Calculated properties

formula & symmetry & case & theory & remark & result \\
\hline
K$_2$NaCo(CN)$_6$ & P2$_1$/c, #14 & (010) surface plane, N-terminated, with CN and C beneath, from the bulk band edges & DFT-HSE06 & - & ionization energy 9.42 eV \\
SrAu$_5$ & P6/mmm, #191 & (10$\bar{1}$0) surface plane, terminated by a half layer of Au, with Au beneath & DFT-r2SCAN & - & work function 4.62 eV \\
CaLaAl$_3$O$_7$ & P2$_1$, #4 & (100) surface plane, Ca-terminated, with a half layer of La and 2 O beneath & DFT-r2SCAN & - & surface energy 1.44 J m⁻² \\
monoclinic ZrO$_2$ & P2$_1$/c, #14 & substitutional N on the O site next to substitutional Si on the Zr site & PBE0 & N_O–Si_Zr(+5) can rearrange into a lower defect; N_O–Si_Zr(+5) may not be converged & E$_{bind}$ for N$_{O}^{+5}$ + Si$_{Zr}^{0}$ → (N$_{O}$–Si$_{Zr}$)$^{+5}$ (positive if bound) 2.03 eV \\
Lu$_4$Zr$_3$O$_{12}$ & P1, #1 & Zr interstitial & r²SCAN with HSE06 band edges & - & (0/+1) thermodynamic transition level above the valence band edge 4.56 eV; donor ionization energy (0/+1) 1.39 eV; acceptor ionization energy (−1/0) 4.84 eV; (−1/0) thermodynamic transition level below the conduction band edge 1.11 eV \\
YIn$_3$S$_6$ & P2$_1$/m, #11 & H at an interstitial site, in the growth environment that most promotes this defect & r²SCAN with HSE06 band edges & - & defect formation energy E^f for a mid-gap Fermi level 0.71 eV \\
Ag2ZnSiSe4 & I-4 & Sm on Ag's site, site 2c at 0 0.5 0.25, in the growth that favours it most & r²SCAN with HSE06 band edges & - & ΔE$_f$(q = +2) with the Fermi energy at the VBM 0.22 eV; ΔE$_f$(q = 0) with the Fermi energy at the VBM 3.56 eV \\
Sc2RhCuGa4 & Amm2 & (102) surface, ending in Sc over 2 Ga & DFT-r2SCAN & - & work function 3.86 eV \\
3C-SiC & F-43m & interstitial Al, in the growth that favours it most & r²SCAN with HSE06 band edges & further charges may be stable & ΔE$_f$(q = +3) with the Fermi energy at the VBM 1.03 eV; ΔE$_f$(q = +2) with the Fermi energy at the VBM 2.72 eV \\
In$_{1.8}$Sc$_{0.2}$Ge$_2$O$_7$ & C2/m, #12 & random substitutional alloy & DFT-r2SCAN & - & average Sc–O nearest-neighbor distance 2.12 Å; average In–O nearest-neighbor distance 2.18 Å \\
TbPtAl & Pnma & (001) surface, ending in Tb over Pt & DFT-r2SCAN & - & average surface stress (f$_{xx}$ + f$_{yy}$)/2 (positive in tension) 2.3 N/m \\
4H-Ge & P6$_3$/mmc, #194 & substitutional In, Wyckoff position 4f (1/3, 2/3, 0.16), most favorable growth conditions for the defect & r²SCAN with HSE06 band edges & - & defect formation energy E^f for a mid-gap Fermi level 0.41 eV \\